DFT results

Calculations on SiO2 [C2/c] with GLLB-SC (remark: doubtful) yield a mh* (harmonic average over directions) of 2.910 m₀. With GGA-PBE, we obtain for Hf₂SnSiO₈ [P2] (remark: doubtful) a mh* (harmonic average over directions) of 2.045 m₀. With GLLB-SC, we obtain for SnGe₃Se₄ [Pm] (+3% biaxial strain in the (001) plane) a mh* (harmonic average over directions) of 0.574 m₀. With GGA-PBE, we obtain for MoW₃O₁₂ [Pmm2] (remark: doubtful: the gap is so narrow that the bands may be inverted) a mh* (harmonic average over directions) of 1.611 m₀. Calculations on AlGa₂LuO₆ [R3] with GGA-PBEsol yield a mh* (harmonic average over directions) of 1.984 m₀. Calculations on cubic SrF₂ [Fm3̄m] (-0.8% biaxial strain in the (110) plane) with GGA-PBE (remark: doubtful) yield a mh* (harmonic average over directions) of 2.147 m₀. Calculations on LiRbClBr [R3m] with RPBE yield a mh* (harmonic average over directions) of 1.891 m₀. With r²SCAN+rVV10, we obtain for Ga₄TeSeS₂ [P3m1] a mh* (harmonic average over directions) of 0.268 m₀. Calculations on Ba3SnS5 [I4/mcm] (+3% biaxial strain in the (001) plane, other dimensions held) with GGA-PBEsol yield a mh* (harmonic average over directions) of 0.769 m₀, a strain energy of 11.54 meV per atom and an average of the two in-plane principal stresses (tension taken as positive) of 2.121 GPa. Calculations on BiCoZr [F4̄3m] (+4.5% biaxial strain in the (110) plane, other dimensions held) with GGA-PBE yield a mh* (harmonic average over directions) of 0.363 m₀, a strain energy of 61.20 meV per atom and an average of the two in-plane principal stresses (tension taken as positive) of 9.834 GPa. Calculations on PbMgO₂ [P4mm] with LAK (remark: doubtful) yield a mh* (harmonic average over directions) of 1.013 m₀. Calculations on Hf₂ScRbO₆ [Amm2] (at 7.5 GPa) with GLLB-SC yield a mh* (harmonic average over directions) of 1.933 m₀. Calculations on Ga₂Zn₃O₆ [R3m] (+4.5% shear strain between [11-20] and [1-100]) with LDA yield a mh* (harmonic average over directions) of 0.868 m₀. With GGA-PBE, we obtain for SnSi₅C₆ [C2] (at 10 GPa) a mh* (harmonic average over directions) of 0.550 m₀. Calculations on Ge₃Hf₃N₈ [P6̄] (-3% biaxial strain in the (0001) plane, other dimensions held) with GGA-PBE yield a mh* (harmonic average over directions) of 1.428 m₀, a strain energy of 25.55 meV per atom and an average of the two in-plane principal stresses (tension taken as positive) of -8.405 GPa. With GGA-PBE, we obtain for LaGeAlTiO6 [F-43m] (remark: doubtful) a mh* (harmonic average over directions) of 1.227 m₀.